First-principles data

crystal  symmetry  theory  mean Gruneisen coefficient γ(300 K)  ZPE-induced relative change in equilibrium volume [% of volume]
ThCr2Si2-type SrCo2Si2  I4/mmm  r²SCAN  0.90  0.46